| Formula | Case | Theory | Remark | Surface stress fxx (x along the 2.98 Å cell edge, tensile > 0) [N/m] | Surface stress perpendicular to the 2.98 Å cell edge (tensile positive) [N/m] | Magnitude of the shear component of the surface stress along the 2.98 Å axis [N/m] |
|---|---|---|---|---|---|---|
| a free-standing (110) film of 3 cation layers cut from rock salt (Fm-3m) GaN | bare | r2SCAN+rVV10 | not checked against measurements | -2.04 | 7.18 | 0.06 |